- Mo2WGeSi5 in Cm: GGA-PBE near-Fermi-level density of states (DOS, window half-width ≈ 0.4 eV) 0.156 states/eV per atom, ΔH_mix relative to W₃GeSi₅ (Cm) and Mo₃GeSi₅ (Cm) -4.919 meV per atom
- BaSrSbVO₆ in F4̄3m, #216: GGA-PBEsol (remark: doubtful) near-Fermi-level density of states (DOS, window half-width ≈ 0.4 eV) 0.398 states/eV per atom, spin polarization near EF 96.54 %
- Ti3W3Al2C4 in P-3m1: GGA-PBEsol near-Fermi-level density of states (DOS, window half-width ≈ 0.4 eV) 0.355 states/eV per atom
- rhombohedral Bi in R-3m: GGA-PBEsol (remark: doubtful) near-Fermi-level density of states (DOS, window half-width ≈ 0.4 eV) 0.196 states/eV per atom
- C14 Laves phase NbFe₂ in P6₃/mmc, #194: GGA-PBEsol (remark: doubtful) near-Fermi-level density of states (DOS, window half-width ≈ 0.4 eV) 1.301 states/eV per atom, spin polarization near EF 0.96 %, maximum local spin moment 0.868 Bohr magnetons
- Pd₂Si in P31m, #157, neutral Si on the Pd site (Si_Pd) (4-fold site), 27-atom simulation cell: GGA-PBEsol near-Fermi-level density of states (DOS, window half-width ≈ 0.4 eV) 0.231 states/eV per atom
- Au4Cu in R-3m, Pt substituting for Au (next to 12 Au), 1 in 28: GGA-PBE near-Fermi-level density of states (DOS, window half-width ≈ 0.4 eV) 0.310 states/eV per atom
- MoPt2Si3 in Pmc21, As substituting for Si (next to 1 Mo, 5 Pt and 2 Si), 1 in 12: GGA-PBEsol near-Fermi-level density of states (DOS, window half-width ≈ 0.4 eV) 0.235 states/eV per atom
- Pt5InP in P4/mmm, Ag substituting for In, 1 in 4: GGA-PBEsol near-Fermi-level density of states (DOS, window half-width ≈ 0.4 eV) 0.339 states/eV per atom
- PdPb₂ in I4/mcm, #140: GGA-PBE near-Fermi-level density of states (DOS, window half-width ≈ 0.4 eV) 0.483 states/eV per atom
- FeB-type HfSi: AM05 near-Fermi-level density of states (DOS, window half-width ≈ 0.4 eV) 0.277 states/eV per atom
- EuOs₄Sb₁₂ in Im3̄, #204: GGA-PBE (remark: doubtful) near-Fermi-level density of states (DOS, window half-width ≈ 0.4 eV) 0.567 states/eV per atom, spin polarization near EF 26.93 %
- ordered Hf₀.₇₅Ti₀.₂₅N in Pm3̄m, #221: WC near-Fermi-level density of states (DOS, window half-width ≈ 0.4 eV) 0.366 states/eV per atom
- Hf₄Co₇Ge₆ in Im3̄m, #229: rSCAN near-Fermi-level density of states (DOS, window half-width ≈ 0.4 eV) 0.421 states/eV per atom
- Si4GeC3 in P-43m, neutral Ge-on-Si antisite, 32-atom cell: GGA-PBE (remark: doubtful) near-Fermi-level density of states (DOS, window half-width ≈ 0.4 eV) 0.112 states/eV per atom
- NiFe in R-3m: r²SCAN near-Fermi-level density of states (DOS, window half-width ≈ 0.4 eV) 0.891 states/eV per atom, spin polarization near EF -70.86 %, maximum local spin moment 2.882 Bohr magnetons; vs observed: Fe0.5Ni0.5 (alloy, Fm-3m): ordered moment 2.6 μB (for Fe, neutron diffraction and magnetometry)
- ordered Sn₀.₂₅Si₀.₇₅ in R3̄m, #166, In at the Sn position (In_Sn), on 1 of 8 sublattice sites: r²SCAN near-Fermi-level density of states (DOS, window half-width ≈ 0.4 eV) 0.079 states/eV per atom
- ZrSe in P63/mmc, Pb substituting for Zr, 1 in 18: GGA-PBE near-Fermi-level density of states (DOS, window half-width ≈ 0.4 eV) 0.473 states/eV per atom
- CuAl2-type Zr₂Fe: PBEsol+SOC near-Fermi-level density of states (DOS, window half-width ≈ 0.4 eV) 1.095 states/eV per atom
- PtTe in R3̄m, #166, neutral interstitial Pt (Ptᵢ), 28-atom simulation cell: GGA-PBE near-Fermi-level density of states (DOS, window half-width ≈ 0.4 eV) 0.467 states/eV per atom
- Ni3N in P6322: GGA-PBE near-Fermi-level density of states (DOS, window half-width ≈ 0.4 eV) 0.658 states/eV per atom
- YRu2Si2 in I4/mmm, neutral Ru vacancy, 25-atom cell: rev-vdW-DF2 near-Fermi-level density of states (DOS, window half-width ≈ 0.4 eV) 0.538 states/eV per atom
- Pt₂NiCuAl₄ in C2, #5, Ga at the Pt position (Ga_Pt) (next to 8 Al, 2 Cu, 1 Ni and 3 Pt), on 1 of 8 sublattice sites: r2SCAN+SOC near-Fermi-level density of states (DOS, window half-width ≈ 0.4 eV) 0.283 states/eV per atom
- FeCoNi₆ in P4/mmm, #123: GGA-PBEsol near-Fermi-level density of states (DOS, window half-width ≈ 0.4 eV) 1.149 states/eV per atom, spin polarization near EF -67.69 %, maximum local spin moment 2.797 Bohr magnetons